Simulation summary

According to r²SCAN, η-Hf₃N₂ (R3̄m, No. 166) has a formation energy of -1.6 eV atom⁻¹.